Simulation summary

## InGaZnO4 with an amorphous structure, Ga atom (with a share of the trapped electrons; neighbours O at 1.89, 1.89 and 1.91 Å; nearest metal Zn at 2.40 Å; 2.42 Å from the defect) at an O vacancy holding one H (charge -1; as H on metal; the missing O was bonded to 2 Ga and 2 Zn; nearest metals Zn at 2.0 Å, Ga at 2.0 Å, Zn at 2.0 Å, Ga at 2.4 Å and Zn at 3.3 Å)
LAK on r²SCAN geometries results
remark: such values missed their lab check; a learned potential made the glass; metals trap two of the electrons, and in HSE06 such forms are almost never as stable as charge +1
gallium-71 quadrupolar coupling C_Q: 14.8 MHz
EFG tensor asymmetry: 0.64